formula, system, functional, remark, result
hydroxylated α-Al2O3(0001) (15.3 μ-OH nm⁻²) after Br-for-OH substitution at 10.2 nm⁻², 1.37 nm² cell, r²SCAN+rVV10, "a rebuilt layer, which a real surface needn't reach; from a provisional projection", mean ICOHP of the intact back bonds to O after the modification (surface Al bonded to 1 Br of the added atoms) -5.15 eV
initially clean a-InGaZnO4 after O → 2 F exchange at 3.4 O sites per nm², 1.16 nm² cell, r²SCAN+rVV10, "a rebuilt layer, which a real surface needn't reach; from a provisional projection; one patch of a glass that a learned potential made", mean ICOHP of the intact back bonds to O after the modification (surface Zn bonded to 1 F of the added atoms) -1.99 eV